Simulation summary

SiSn (P6$_3$mc, hexagonal); vdW-DF-cx (remark: without LO-TO splitting); highest-frequency Γ mode without LO–TO splitting: 343 1/cm
Sn$_3$Pb$_4$Si$_3$ (Imm2, orthorhombic); PET-OMAD-S (machine-learned potential); Hill-averaged shear modulus G$_H$: 13.21 GPa; Hill-averaged Young's modulus: 35.85 GPa; Poisson's ratio (Hill): 0.357; longitudinal acoustic velocity (polycrystalline average): 3.011 km s⁻¹; polycrystalline shear wave velocity: 1.419 km s⁻¹; Debye temperature derived from elastic moduli: 149.6 K